DFT results

When Mo(HCl)NCl4* dissociation to MoNCl4* + HCl* on β-Mo2N(001) (Mo/N termination) is calculated with r2SCAN+rVV10//rev-vdW-DF2 (remark: the same calculation in rev-vdW-DF2 missed its lab check; only an estimate, as no saddle converged), the activation barrier from the adsorbed reactant is 0.33 eV.
We ran CCSD(T)//ωB97X-D3(BJ) on the gas-phase ion-pair formation e⁻ + ZnMe(CF3) → Zn(CF3)⁻ + CH3⁺ + e⁻ (remark: not checked against measurements) and found that its thermochemical threshold energy at 0 K is 11.26 eV.
We ran r2SCAN+rVV10 on a surface O atom (bonded to H and Si, and to Al of the adsorbate; 0.1 Å below the adsorbate-free surface's top heavy atom) beside reacted AlCl (turned into AlClHO (with OH from the slab, on O and Si)) on silanol-terminated SiO2 (α-cristobalite, (101) face) with 4.9 single ≡Si–OH sites per nm² (adsorbed at an areal density of 0.61/nm²) (remark: other products may be lower) and found that its bond length O-H is 0.98 Å, its bond length O-Si is 1.70 Å and its bond length O-Al (to the adsorbate) is 1.99 Å.
When substitutional Mo on the Zn site (Mo(Zn)) in wurtzite ZnO (lowest formation energy configuration for each q) is calculated with HSE (remark: not checked against measurements), the change in formation energy at a hydrostatic volume change of -1.5% (charge +3, Fermi level at the valence band top) is 239 meV, the change in formation energy at a hydrostatic volume change of +1.5% (charge +3, Fermi level at the valence band top) is -239 meV, the change in formation energy at -2% biaxial strain in the (001) plane (charge +3, Fermi level at the valence band top) is 495 meV, the change in formation energy at +2% biaxial strain in the (001) plane (charge +3, Fermi level at the valence band top) is -545 meV, the change in formation energy at -1% strain under uniaxial stress along [100] in the most favourable orientation (charge +3, Fermi level at the valence band top) is 120 meV and the change in formation energy at +1% strain under uniaxial stress along [100] in the most favourable orientation (charge +3, Fermi level at the valence band top) is -28 meV.
We ran r2SCAN+rVV10 on 2,2,6,6-tetramethyl-3,5-heptanedione (enol) adsorbed on bare Mo(110) (molecular adsorption, coverage 0.65 nm⁻²) and found that its shortest bond from adsorbate O to surface Mo is 2.10 Å, its shortest bond from adsorbate C to surface Mo is 2.18 Å, its largest change in C-O bond length on adsorption is 0.168 Å, its largest change in C-C bond length on adsorption is 0.098 Å and its largest change in O-H bond length on adsorption is -0.056 Å.
We ran transition-state theory on r2SCAN+rVV10 with PBEsol's prefactor on a single Ru adatom at a B step (with a triangular microfacet), with Al in every third site of its edge, of Ru(0001) (remark: this method missed its lab check on barriers; the program warned about an electronic state; functionals disagree on its spin; the slab's magnetism may be an artefact; the added element's arrangement is assumed) and found that its rate per path of hopping along the step's foot (25 °C) is 0.36 s⁻¹, its rate per path of hopping along the step's foot (100 °C) is 120 s⁻¹, its rate per path of hopping along the step's foot (250 °C) is 96000 s⁻¹ and its rate per path of hopping along the step's foot (400 °C) is 3.8e+06 s⁻¹.
We ran one-shot HSE06 on r2SCAN+rVV10 orbitals and geometries on an m-HfO2 (111) slab in vacuum (P21/c, 5 cation layers) (5 H2O adsorbed on each surface per 49 Å² cell) (remark: the same calculation in r2SCAN+rVV10 missed its lab check) and found that its surface energy (mean of both faces, relative to the crystal and free H2O at 0 K) is -0.3 J/m2 and its energy change from the bare film (per H2O taken up, negative if favorable) is -0.991 eV.
We ran ωB97M-V without VV10//ωB97X-D3(BJ) on gaseous MoH(CO)4 (name: tetracarbonylhydridomolybdenum) and found that its dipole moment is 2.43 D.